the gas-phase dissociation Et2O → CH3CHOCH2CH3 + H, parent molecule: diethyl ether by B2GP-PLYP-D3(BJ)//ωB97X-D3(BJ) (remark: not checked against measurements) => bond strength (BDE, 0 K) 3.92 eV
gas-phase dissociation NHMe → CH2=NH + H, parent molecule: methylaminyl radical by B2GP-PLYP-D3(BJ)//ωB97X-D3(BJ) (remark: not checked against measurements) => bond strength (BDE, 0 K) 1.29 eV
vapor-phase elimination of atomic H from AlHI2 to give AlI2 by B2GP-PLYP-D3(BJ)//ωB97X-D3(BJ) (remark: not checked against measurements) => bond strength (BDE, 0 K) 3.27 eV
vapor-phase elimination of atomic Br from YBr2(NH2) to give YBr(NH2) by r2SCAN-D4//ωB97X-D3(BJ) (remark: not checked against measurements) => bond strength (BDE, 0 K) 4.81 eV
gas-phase dissociation AsH2(NHtBu) → AsH2 + NHtBu by CCSD(T)//ωB97X-D3(BJ) (remark: not checked against measurements) => bond strength (BDE, 0 K) 2.52 eV
gas-phase dissociation InBr3(NCMe) → InBr2(NCMe) + Br, NCMe: acetonitrile by B2GP-PLYP-D3(BJ)//ωB97X-D3(BJ) (remark: not checked against measurements) => bond strength (BDE, 0 K) 3.43 eV
vapor-phase elimination of atomic Br from CHF2Br to give CHF2 by r2SCAN-D4//ωB97X-D3(BJ) (remark: not checked against measurements) => bond strength (BDE, 0 K) 2.89 eV
the gas-phase dissociation ZrCl2 → ZrCl + Cl by CCSD(T)//ωB97X-D3(BJ) (remark: not checked against measurements; a ground state's spin is unsure) => bond strength (BDE, 0 K) 5.45 eV